Computed values

Ag4Lu (I4/m, tetragonal) was studied in r²SCAN, where its formation energy from the elements equals -0.20 eV per atom.
Rh3AlCo2S8 (R3m, rhombohedral) was studied in r2SCAN+rVV10 (remark: the magnetic order is undecided), where its largest local moment equals 1.79 Bohr magnetons, its magnetic polarization J equals 0.00 T and its min(E_non-FM) − EFM equals -4 meV per magnetic atom.
K2Cu2SeS (P-6m2) was studied in r2SCAN+rVV10 with independent particles and HSE06's gap, where absorption reaches 1 per μm, where its threshold energy hν for an absorption coefficient of 1 per micron equals 1.39 eV.
Al7ZnSc3Ge (I4/mmm, tetragonal) was studied in r²SCAN, where its unscreened plasma frequency ωp from the r²SCAN functional equals 4.35 eV, its ρ(300 K) for 8 nm × 8 nm wire from r2SCAN equals 28.5 μΩ·cm, its r2SCAN electron-phonon resistivity at 77 K in the Ziman approximation equals 2.74 μΩ·cm, its Drude momentum relaxation time at T = 300 K calculated with r²SCAN equals 13.8 fs, its phonon-limited temperature coefficient of resistivity α (r2SCAN, 300 K) equals 0.375 % per K and its ratio of the largest to the smallest principal resistivity calculated with r2SCAN equals 3.34.
La3Au3Sb4 (I-43d) (temperature: 600, bands: hse06, carriers: holes, doping: 19) was studied in AMSET without the carriers' screening of phonons (r2SCAN's bands fitted to HSE06's, with spin-orbit coupling), where its AMSET thermopower at 600 K for 10¹⁹ cm⁻³ hole doping equals 473 uV/K, its (S²σ)_max for hole doping (AMSET, T = 600 K) equals 48.4 μW/(cm K²), its peak thermoelectric power factor (PF) for holes along the most favorable axis calculated with AMSET at 600 K equals 48.4 μW/(cm K²), its p-type power factor anisotropy at 600 K (AMSET, best-axis peak over worst-axis value at the same doping) equals 1.0 and its peak p-type ZT at 600 K with an assumed lattice thermal conductivity equals 1.56.
sillenite-type Bi12GeO20 (wavelength: 248, thickness: 2000, diameter: 50, bias: 3, gap: HSE06, bands: semilocal) was studied in AMSET (on r2SCAN's bands), where its photodiode electron mobility μn equals 13.7 cm2/V·s and its μp in the photodiode equals 7.0 cm2/V·s.
Within r²SCAN, the (310) facet of CdTl2SiTe4 (I-42m, tetragonal) is found to have a surface energy of 0.23 J m-2.
Zr2ScN3 (P63/mmc, hexagonal) was studied in r2SCAN+rVV10, where its cell volume per atom equals 11.9 Å3/atom.